Computed values

According to GGA-PBEsol, YMoC2 (Pnma, orthorhombic) (r²SCAN meta-GGA geometry, axes labelled c, a, b from longest to shortest) has a G/A (ballistic) across (111) of 0.402 ×10¹⁵ S/m².